Computed values

- O-vacancy–2F complex near the interface of a Si$_4$O$_5$N$_2$ overlayer on Si(001), 0.6 Å from interface 2 on the Si side: DFT-r2SCAN (remark: one site in one model; one charge is only metastable; the same calculation in HSE06 missed its lab check) (+1/0) charge transition level above the Si VBM -0.59 eV
- O vacancy close to the Si(110)/SiO$_2$ interface, distance to interface 2 = 3.4 Å, in a-SiO$_2$, Si coordination number 2: TASK (remark: one site in one model; one charge is only metastable; its rebonding leaves an atom further out short of a bond; the same calculation in HSE06 missed its lab check) (+2/0) charge transition level above the Si VBM -0.69 eV
- O-vacancy–2H complex near the interface of a HfSiO$_4$ overlayer on Si(001), 0.4 Å deep in a-HfSiO$_4$ from interface 1 (top (001) surface of Si): TASK (remark: one site in one model; the passivant doesn't stay bonded at the defect; its depth differs with its charge; the same calculation in HSE06 missed its lab check) (+2/0) charge transition level above the Si VBM 0.15 eV